HSEsol predicts that NbAl (Cmcm) has a density of states within about 0.2 eV of the Fermi energy of 0.223 states/eV per atom and an average Fermi velocity of 5.755 10⁵ m/s.
r2SCAN+D3(BJ)-ATM predicts that YScGa2N4 (P4mm) has a mean atomic volume of 11.5 Å3/atom.